Calculated properties

Formula & Case & Functional & Remark & Average interatomic distance in the bonds that stretch [Å] \\
\hline
SiO$_{2}$(101) (α-cristobalite, 4.9 single silanols/nm²) & band of the Si-O stretch of O bonded to Mo and Si (mixed with the Mo-O stretch of O bonded to Mo and Si; one mode per cell) at the reacting site after the step O-Mo(NMe2)3* → O-MoH(NMe2)2* + MeN=CH2 (earlier: Mo(NMe2)4 binds at O-H and loses NMe2 as HNMe2), computational cell 1.6 nm² in area & GGA-PBEsol & the product may have lower forms & 1.622 \\